Computed values

DFT-r2SCAN gives LiSi2N3 (Cmc21) a rigidity modulus of 132 GPa and a Young's modulus E of 314 GPa.